Calculated properties

Compound & Space group & Functional & Hole effective mass (harmonic mean over directions) [mₑ] \\
\hline
MgCu2SiTe3Se & Cm & r²SCAN+SOC & 0.271 \\